Q: What does BEEF-vdW give for a slab model of the (110) surface of GaAgAuSc (approx. thickness 9 Å, Zn instead of the outermost Ag)?
A: The work function is 4.22 eV.

Task: estimate the r2SCAN result for the (11-20) surface of Hf2CSn (R3m) (8.2 Å film).
Answer: work function 3.74 eV

Task: estimate the r²SCAN+SOC result for a RuYSb2(101) slab (P4/nmm, No. 129) (11.8 Å thick).
Answer: work function 4.41 eV

Task: estimate the HSE06 result for a Ni2YMgSi2(11-20) slab (P-3m1, No. 164) (8.1 Å thick).
Answer: work function 4.24 eV

Task: estimate the HSE06 result for the (100) surface of LaCu3P2 (C2/m) (13.2 Å film).
Answer: work function 3.29 eV

Q: What does r²SCAN+rVV10 give for the (110) surface of VNiGe (Pnma) (4.6 Å film)?
A: The work function is 4.68 eV.

Task: estimate the HSE06 result for a CoIr3(100) slab (Imm2, No. 44) (5.4 Å thick) (remark: doubtful).
Answer: work function 4.96 eV

Q: What does HSE06 give for a Zr2YN3(001) slab (I4/mmm, No. 139) (20.9 Å thick)?
A: The work function is 1.98 eV.

Q: What does optB88-vdW give for an Ir2Ca3Ge4(010) slab (C2/m, No. 12) (4.3 Å thick)?
A: The work function is 3.91 eV.

Task: estimate the PBEsol result for the (010) surface of CsRbAu2 (Amm2) (12.3 Å film) (remark: doubtful).
Answer: work function 2.42 eV

Task: estimate the HSE06 result for the (010) surface of V5Ge (Cmmm) (18.4 Å film).
Answer: work function 4.90 eV

Task: estimate the vdW-DF-cx result for an Al4PtCa(110) slab (Cmcm, No. 63) (12.1 Å thick) (remark: doubtful: the cells may differ in a second way, such as a distortion that only some of them made, so their differences needn't come from the stated change).
Answer: work function 3.71 eV